Calculated properties

AuBNBr in P3m1, on the lattice of AuBNCl by rev-vdW-DF2 => average Fermi velocity 2.013 10⁵ m/s
ZrAl₂PbO₆ in R32, on the lattice of BaAl2ZrO6 by DFT-PBEsol => calculated energy band gap 2.23 eV
NaO in P6₃/mmc by AM05 => enthalpy of formation -0.49 eV atom⁻¹ [expt.: Na2O2 (P-62m): formation enthalpy = -504.6 kJ/mol (298 K)]
Zn₂SSe in P3m1, -1% biaxial strain in the (0001) plane by Stillinger-Weber (force field) => elastic strain energy 1.869 meV atom⁻¹, mean in-plane stress σ_∥ (positive = tensile) -1.427 GPa